[r2SCAN] orthorhombic Pb4AuRb3 (space group Pmmn, orthorhombic): mean Bader charge (Rb) = 0.75 e, mean Bader charge (Au) = -0.78 e, mean Bader charge (Pb) = -0.37 e
[r2SCAN+rVV10] monoclinic C6H12N2S4 (space group C2/m, monoclinic): mean Bader charge (C) = 0.03 e, mean Bader charge (H) = 0.07 e, mean Bader charge (N) = -0.84 e, mean Bader charge (S) = 0.16 e